1. tetragonal GeO$_{2}$, (1 0 0) face, film thickness 6.6 Å: PBE VBM depth below vacuum 8.53 eV
2. Hf$_{2}$SSe$_{3}$ [P$\bar{3}$m1], isolated sheet, 1 monolayer: PBE+D3(BJ) VBM depth below vacuum 5.61 eV
3. Zn$_{2}$SO [P4/mmm], (1 1 0) face, film thickness 7.1 Å: PBE VBM depth below vacuum 5.12 eV
4. wurtzite ZnSe, (10$\bar{1}$0) face, film thickness 3.4 Å: PBE VBM depth below vacuum 5.65 eV [lab value: ZnSe (F-43m): ionisation energy 6.7 eV (approximate value)]